r²SCAN+rVV10 predicts that CaLa2N in R-3m has a distance between the nearest lanthanum and nitrogen atoms of 2.59 angstrom and a smallest calcium–calcium separation d_min of 3.78 angstrom. r2SCAN gives Co2NiPdAl4 in R-3m a L* of 70, an a* coordinate in CIELAB color space of 0.00, a b* coordinate in CIELAB colour space of 0.00 and a C*_ab of 1. r2SCAN gives Pd7ZnSb2 in I4/mmm a distance between the nearest palladium and antimony atoms of 2.64 angstrom, a smallest palladium–palladium separation d_min of 2.74 angstrom and a distance between the nearest palladium and zinc atoms of 2.74 angstrom. r2SCAN predicts that CaLa3Au4 in I4/mmm has an unscreened free-carrier plasma energy ħω_p of 4.43 eV, a minimum unscreened plasma energy over polarizations of 4.32 eV, an energy of the lowest plasmon mode of 11.67 eV, a Q_LSP (−ε′/ε″) at 633 nm of 0.56, an opaque-surface solar absorptance α_sol of 37 % and a T_lum (film thickness 10 nm) of 43 %. r2SCAN gives Ba2MgPoO6 in Fm-3m an average volume of barium atoms by Bader partitioning of 22.0 Å³, an average volume of magnesium atoms by Bader partitioning of 4.8 Å³, an average volume of polonium atoms by Bader partitioning of 11.1 Å³ and an average volume of oxygen atoms by Bader partitioning of 13.8 Å³. r2SCAN gives Er5(BO3)2F9 in C2/c (remark: 4f levels left out) a calculated min. direct gap of 6.88 eV. r²SCAN+rVV10 predicts that C3H9N9O in P21 has a hole mass along the b-axis of 3.6 m₀. r2SCAN predicts that SrCaSn in Pnma has a bulk modulus B_0 of 32 GPa. r²SCAN+rVV10 gives NiSBr in Pmmn a 3d-projected local density of states at the Fermi level per eV per nickel atom of 0.56, a 3p-projected local density of states at the Fermi level per eV per sulfur atom of 0.61 and a 4p-projected local density of states at the Fermi level per eV per bromine atom of 0.26. r²SCAN+U predicts that Ba2CeReO6 in C2/m has an effective mass of electrons normal to the (100) plane of 6.8 m₀, an effective electron mass in the c direction of 13 m₀ and an electron m* (∥ b) of 13 m₀. r2SCAN gives W3B2 in P4/mbm a ρλ along the worst axis of 10.1 ×10⁻¹⁶ Ω m². r2SCAN predicts that Y2CuAl3 in P63/mmc has a R at λ = 450 nm of 53 %, a R at λ = 550 nm of 54 %, a R at λ = 633 nm of 54 % and a R at λ = 650 nm of 55 %. HSE06 gives CuAu-ordered GaAs0.5P0.5 in P-4m2 a calculated electronic band gap of 1.89 eV. In the lab, GaAs0.5P0.5 (alloy, F-43m) shows a band gap of 2.05 eV. r²SCAN+rVV10 gives K2MgZr2S6 in C2/m a ⟨q_Bader⟩(K) of 0.82 e, a ⟨q_Bader⟩(Mg) of 1.71 e, a ⟨q_Bader⟩(Zr) of 2.23 e and a ⟨q_Bader⟩(S) of -1.30 e. r2SCAN gives Ba2In2Ga in C2/m a L* of 71, an a* coordinate in CIELAB color space of 3, a b* coordinate in CIELAB colour space of -2 and a C*_ab of 4. r²SCAN+rVV10 shifted to the HSE06 gap predicts that CmPSe4 in P-1 has a principal index of refraction at λ = 589 nm with vibration direction 15° from c of 2.67, a refractive index at 589 nm in a direction 7° from the a axis of 2.84 and a n (λ = 589 nm, E at 18° to b) of 2.94.